the study of a defect (r2SCAN, against HSE06's band edges) gives Ga at the Si position (GaSi) in CdAg2SiSe2S2 [C2, no. 5] a formation energy of the defect with the Fermi level at mid-gap, under growth conditions that favour it of 0.16 eV. the study of a defect (r2SCAN, against HSE06's band edges) gives Sb on Ge's site in Ca2Ge7O16 [P-4b2] a formation energy of the defect with the Fermi level at mid-gap, under growth conditions that favour it of 0.31 eV. the study of a defect (r2SCAN+rVV10, against HSE06's band edges) gives B on Ge's site in Ag2HgGeTe2S2 [C2] a formation energy of the defect with the Fermi level at mid-gap, under growth conditions that favour it of 0.94 eV. the study of a defect (r2SCAN, against HSE06's band edges) predicts that C in an interstitial position (C_i) in La3ScO6 (lanthanum scandium oxide) [R-3, no. 148] has a formation energy of the defect with the Fermi level at mid-gap, under growth conditions that favour it of 4.10 eV and an energy to form the interstitial from its elemental reservoir at a mid-gap Fermi level of 4.10 eV.